First-principles data

Task: estimate the PBE result for ScCu2GaO4 [C2/m] (remark: doubtful).
Answer: directionally averaged hole effective mass (harmonic mean) 5.372 mₑ

Q: What does rev-vdW-DF2 give for LaTa3O9 [C2/m, No. 12] (remark: doubtful)?
A: The directionally averaged hole effective mass (harmonic mean) is 1.586 mₑ.

Q: What does rev-vdW-DF2 give for NaBS2 [Pmc21, No. 26] (remark: doubtful)?
A: The directionally averaged hole effective mass (harmonic mean) is 0.661 mₑ.

Task: estimate the PBEsol result for Pd3Nb2Se8 [Pbam, No. 55] (+2% equibiaxial strain in (001), other strain components zero) (remark: doubtful).
Answer: directionally averaged hole effective mass (harmonic mean) 1.075 mₑ

Task: estimate the GLLB-SC result for hexagonal InGaO3 [P63/mmc, No. 194].
Answer: directionally averaged hole effective mass (harmonic mean) 1.696 mₑ

Q: What does RPBE give for RbPb2PBr2 [P-6m2, No. 187]?
A: The directionally averaged hole effective mass (harmonic mean) is 0.534 mₑ, the shear modulus (VRH average) is 12.01 GPa, the E_VRH is 30.99 GPa, the elastic stiffness coefficient c11 is 35.29 GPa and the elastic stiffness coefficient c12 is 18.65 GPa.

Q: What does LDA give for Sr2ZrSnO6 [I4/m] (remark: doubtful)?
A: The directionally averaged hole effective mass (harmonic mean) is 2.347 mₑ.

Task: estimate the GFN1-xTB (tight binding) result for Mo4SSe7 [Pm] (+0.75% biaxial strain in the (001) plane) (remark: doubtful: it relaxed to a cell whose proportions differ from the given one's by over 8%).
Answer: directionally averaged hole effective mass (harmonic mean) 1.234 mₑ, ΔE vs. the undeformed cell 1.129 meV/atom and average in-plane stress (tensile positive) 1.164 GPa

Q: What does PBEsol give for Bi2Te3 [R-3m] (-2.25% biaxial strain in the (0001) plane, other dimensions held) (remark: doubtful: the gap is so narrow that the bands may be inverted)?
A: The directionally averaged hole effective mass (harmonic mean) is 0.041 mₑ.
As measured, unstrained Bi2Te3 (R-3m) has a hole mass of 0.21 m_e (300 K).

Task: estimate the PBE result for GaAlP2 [R3m, No. 160] (-3% [1-100] uniaxial strain).
Answer: directionally averaged hole effective mass (harmonic mean) 0.267 mₑ, ΔE vs. the undeformed cell 7.732 meV/atom and axial stress under uniaxial loading (tensile positive) -3.873 GPa

Task: estimate the r2SCAN result for ScAl2GaO6 [R3] (remark: doubtful).
Answer: directionally averaged hole effective mass (harmonic mean) 4.454 mₑ

Task: estimate the PBEsol result for SeSi3O8 [C2, No. 5] (remark: doubtful).
Answer: directionally averaged hole effective mass (harmonic mean) 2.946 mₑ

Q: What does r2SCAN give for CsCl-type CsI?
A: The directionally averaged hole effective mass (harmonic mean) is 1.008 mₑ and the melting temperature is 703.9 K.
In experiments on it, the melting point is 621 °C (Tl-activated).

Task: estimate the PBE result for MgB2ZrO6 [R-3, No. 148] (-2.25% equibiaxial strain in (0001), other strain components zero).
Answer: directionally averaged hole effective mass (harmonic mean) 2.145 mₑ, ΔE vs. the undeformed cell 12.73 meV/atom and average in-plane stress (tensile positive) -9.307 GPa

Task: estimate the LDA result for Cd3S2Se [Cm, No. 8] (-2.25% (100) biaxial strain).
Answer: directionally averaged hole effective mass (harmonic mean) 0.220 mₑ, ΔE vs. the undeformed cell 5.745 meV/atom and average in-plane stress (tensile positive) -1.612 GPa

Q: What does PBE give for geikielite (MgTiO3) (at a pressure of 2.5 GPa) (remark: doubtful)?
A: The directionally averaged hole effective mass (harmonic mean) is 2.329 mₑ.

Q: What does revPBE give for Na2SiO3 [Cmc21] (remark: doubtful)?
A: The directionally averaged hole effective mass (harmonic mean) is 3.330 mₑ.

Q: What does PBEsol give for Na6SnWO8 [P2, No. 3] (+2.4% equibiaxial strain in (001), other strain components zero) (remark: doubtful)?
A: The directionally averaged hole effective mass (harmonic mean) is 2.625 mₑ.

Task: estimate the PBE result for GeSi4C5 [I-4, No. 82] (-3% [110] uniaxial strain).
Answer: directionally averaged hole effective mass (harmonic mean) 0.487 mₑ

Task: estimate the r2SCAN+rVV10 result for HfGeO4 [P-4m2, No. 115] (remark: doubtful).
Answer: directionally averaged hole effective mass (harmonic mean) 1.569 mₑ

Q: What does r2SCAN+D3(BJ) give for Ca3Ga2O5Cl2 [I4/mmm, No. 139]?
A: The directionally averaged hole effective mass (harmonic mean) is 1.428 mₑ.

Task: estimate the LDA result for a 2D form of Sc2Se2Te.
Answer: directionally averaged hole effective mass (harmonic mean) 0.169 mₑ

Q: What does PBE+D3 give for alpha-PbO2-type GeO2 (remark: doubtful)?
A: The directionally averaged hole effective mass (harmonic mean) is 0.693 mₑ.

Q: What does LDA give for HfZrSnS6 [P3m1, No. 156] (-2% (0001) biaxial strain)?
A: The directionally averaged hole effective mass (harmonic mean) is 0.346 mₑ.